According to HSE06 hybrid DFT, silicon incorporated on the hafnium sublattice next to interstitial oxygen in monoclinic hafnia (P21/c) (charge +1, spin 1/2, about C1 symmetry, nucleus: Si with 6 O at 1.72 to 1.88 Å, part of the defect, 1.83 Å from the atom with the most spin) (remark: the isotropic part lacks core polarization) has an isotropic ²⁹Si hyperfine coupling a of 16.7 MHz and an axial ²⁹Si hyperfine coupling b (A∥ = a + 2b) of -0.45 MHz.